Compound	Symmetry	Case	Method	Remark	Result
V6O11	P-1	(103) surface, ending in half a plane of O over half a plane of O, 2 O and 2 O	r2SCAN	-	outer atoms move out from slab middle (O) 0.01 Å
orthorhombic KCdF3	Pnma	(010) surface, ending in KF over F, from the bulk band edges	HSE06	-	ionization energy 7.29 eV
delafossite LaCuO2	R-3m	O vacancy, in the growth that favours it most	r2SCAN with HSE06 band edges	further charges may be stable	formation energy with Fermi level in mid gap 3.70 eV
sinoite (disilicon dinitride oxide)	-	H_N, in the growth that favours it most	r2SCAN with HSE06 band edges	further charges may be stable	formation energy with Fermi level at valence band top (charge +2) -0.41 eV; formation energy with Fermi level at valence band top (charge +1) 2.02 eV; formation energy with Fermi level at valence band top (charge 0) 3.57 eV; formation energy with Fermi level at valence band top (charge -1) 8.65 eV; formation energy with Fermi level at valence band top (charge -2) 13.58 eV; formation energy with Fermi level at valence band top (charge -3) 20.67 eV
SrCuV₂O₇	Pnma, no. 62	(101) slab, top layer 2 O, then Cu (out of CuV), V (out of CuV), 2 O and 2 O, from the bulk band edges	r2SCAN	-	ionization energy 7.68 eV
bytízite (Cu₃SbSe₃)	-	V_Se, site 8d at 0.16 0.06 0.84	DD-RSH-CAM	further charges may be stable	transition level above valence band (+2/+1) 0.19 eV; transition level below conduction band (+2/+1) 1.39 eV; transition level above valence band (+1/0) 0.63 eV; transition level below conduction band (+1/0) 0.95 eV
La₂Ag₂O₅	C2/m, no. 12	neutral V_La, La-rich	r2SCAN	-	formation energy 10.71 eV
La2NiBi	Pnma	(100) surface, ending in Bi over La and Ni	r2SCAN+rVV10	-	work function 3.54 eV
Zn₅Se₄S	R3m, no. 160	S_Zn, site 3a at 0 0 0.6	r2SCAN with HSE06 band edges	-	unpaired electrons (charge +2) 0.00; unpaired electrons (charge +1) 1; unpaired electrons (charge 0) 0.00; unpaired electrons (charge -1) 1; unpaired electrons (charge -2) 0.00
FeAsS	P21/c	Br on S's site	r2SCAN with HSE06 band edges	-	transition level above valence band (+1/0) 0.72 eV; transition level below conduction band (+1/0) 0.56 eV; transition level above valence band (0/-1) 1.25 eV; transition level below conduction band (0/-1) 0.03 eV
TiSnO₃	P2₁/m, no. 11	Al_Ti	r2SCAN+rVV10 with HSE06 band edges	-	transition level above valence band (+1/0) 0.54 eV; transition level below conduction band (+1/0) 2.55 eV; transition level above valence band (0/-1) 0.59 eV; transition level below conduction band (0/-1) 2.49 eV
α-gallium germanium telluride	-	As_Te	r2SCAN+rVV10 with HSE06 band edges	-	transition level above valence band (0/-1) 0.03 eV; transition level below conduction band (0/-1) 0.87 eV